At the r2SCAN+rVV10 level, YPrCl₃ (C2/m) (remark: 4f levels left out) shows a calculated smallest direct gap of 0.77 eV. According to r2SCAN+rVV10, La8As4PS3 (R-3m) has an EFG tensor eigenvalue Vzz for P of -0.54 ×10²¹ V/m², a P-site field-gradient asymmetry parameter of 0.00, an EFG tensor eigenvalue Vzz for S of 0.68 ×10²¹ V/m², a S-site field-gradient asymmetry parameter of 0.81, a magnitude of the S quadrupole coupling constant of 1.15 MHz and a highest nuclear quadrupole resonance frequency of sulfur of 0.632 MHz. At the r2SCAN+rVV10 level, Sn₄AsTeSe₂ (P2/m) shows a formation enthalpy of -0.27 eV/atom. According to DFT (r2SCAN), Pd₅CoP (P4/mmm) has a free-carrier plasma energy without interband screening of 4.55 eV, an unscreened plasma energy (minimum over polarisation directions) of 4.42 eV, a plasmonic quality factor −ε1/ε2 at 633 nm of 0.12, a solar-weighted absorptance of an optically thick sample of 39 %, a T_lum (film thickness 10 nm) of 19 % and a hyperbolic window width of 0.00 eV. According to r2SCAN+rVV10, Rb3MgCd2Cl9 (P-3m1) has an energy separation between the two highest valence bands of 0.00 eV. According to r2SCAN+U, NiMn₃Cm₄O₁₂ (P1̄) has a per-atom curium 5f orbital population (occupied states) of 7.1, a centroid of the occupied Cm 5f PDOS (VBM set to zero) of -1.85 eV, an occupation n_2p per O atom of 4.9 and a mean energy of the filled oxygen 2p states measured from the valence band edge of -3.89 eV. At the r2SCAN+rVV10 level, Ta₇Se₁₂ (C2/m) shows a net spin magnetic moment including spin–orbit interaction of 0.45 μB per formula unit. According to r2SCAN+U, ZnV3O(PO4)3 (P21) has an electron mass parallel to the b-axis of 2.5 mₑ. At the DFT (r2SCAN) level, cubic spinel Al₂ZnS₄ shows a me* (DOS) of 0.90 mₑ, an effective DOS Nc (T = 300 K) of 2.2e+19 cm⁻³, an energy separation to the next conduction band of 0.00 eV, a hole mass of 0.74 mₑ, a DOS effective mass m*_DOS (holes) of 5.7 mₑ and a Nv at 300 K of 3.4e+20 cm⁻³. At the DFT (r2SCAN) level, Sn₃TaTi₁₂ (Pmmm) shows a DOS at the Fermi level of 0.98 per eV per atom. According to r2SCAN+rVV10, RuTl₂KBr₆ (R3̄) has a total magnetic moment per atom of 0.00 μ_B/atom. At the DFT (r2SCAN) level, RhCa₃Ge₃ (Cmcm) shows a lightness (L*) of 77, a CIE a* of -3, a color parameter b* of 8 and a CIELAB chroma C* of 9. According to DFT (r2SCAN), Zn₈TaZr₃ (R3m) has an avg. Bader charge (Zr) of 1.17 e, an avg. Bader charge (Ta) of 0.37 e and an avg. Bader charge (Zn) of -0.49 e. According to r2SCAN+rVV10, CdTlRbBr₄ (P2₁/m) has an occupation n_4p per Rb atom of 6.0, a mean energy of the filled rubidium 4p states measured from the valence band edge of -9.44 eV, an occupation n_6s per Tl atom of 2.0, a mean energy of the filled thallium 6s states measured from the valence band edge of -3.26 eV, an occupation n_6p per Tl atom of 0.8 and an occupation n_4d per Cd atom of 10. According to DFT (r2SCAN), La5Pd5Pt2 (C2/m) has a formation enthalpy of -0.93 eV/atom. At the DFT (r2SCAN) level, OsTbB₄ (Pbam) shows a lightness (L*) of 69, a CIE a* of 0.00, a color parameter b* of -2 and a CIELAB chroma C* of 2. According to r2SCAN+U+rVV10, MoMgCsCl₆ (P312) has a m* of holes parallel to the (001) plane of 9.1 mₑ and a c-axis hole effective mass of 13 mₑ. According to DFT (r2SCAN), InTa₃C₂ (P6₃/mmc) has a N(EF) with SOC of 0.10 per eV per atom. At the DFT (r2SCAN) level, AlScBa₂O₅ (Cm) shows a me* (DOS) of 0.75 mₑ, an effective DOS Nc (T = 300 K) of 1.6e+19 cm⁻³, an energy separation to the next conduction band of 0.26 eV, a hole mass of 3.2 mₑ, a DOS effective mass m*_DOS (holes) of 6.5 mₑ and a Nv at 300 K of 4.2e+20 cm⁻³. According to DFT (r2SCAN), Ti (P6₃/mmc) has a Ti–Ti nearest-neighbor distance of 2.89 Å. At the r2SCAN+rVV10 level, Cs3Sn2I5Cl2 (I4/mmm) shows a mean energy of the filled iodine 5p states measured from the valence band edge of -2.89 eV, an occupation n_3p per Cl atom of 5.6 and a mean energy of the filled chlorine 3p states measured from the valence band edge of -3.56 eV. According to r2SCAN+rVV10, ordered Na₀.₈Li₀.₂Br (R3̄m) has a cell volume per atom of 24.5 Å³/atom. According to DFT (r2SCAN), Sn₄AgMg₃Ba₂ (P4̄m2) has a cell volume per atom of 28.6 Å³/atom. According to hybrid DFT (HSE06), C₅H₇CdCl₂N₃O₃ (P1̄) has a calculated smallest direct gap of 3.25 eV and a bandgap calculated with spin–orbit coupling (SOC) of 3.23 eV.